Calculated properties

## InSSbSe2 in P3m1, trigonal
PET-OMat-S+D3(BJ) (machine-learned potential) results
heat of formation: -0.44 eV/atom

## Ruddlesden-Popper Al2O7Sm2Sr
DFT-r2SCAN results
heat of formation: -3.42 eV/atom

## Al3CaGe2PdSr2 in Amm2, orthorhombic
DFT-HSE06 results
heat of formation: -0.60 eV/atom

## In5Ti2Zr in I4/mmm, tetragonal
DFT-r2SCAN results
heat of formation: -0.31 eV/atom